DFT results

* cubic InP (F4̄3m, no. 216), Sc atom occupying an In lattice site (ScIn), neutral, 1e20 defects/cm³: PBEsol (partly with r²SCAN force constants) + T-matrix and Boltzmann transport (remark: the same calculation in r2SCAN missed its lab check) lattice thermal conductivity at 200 K 29.9 W/(m K), lattice thermal conductivity at 400 K 17.0 W/(m K), lattice thermal conductivity at 600 K 11.7 W/(m K)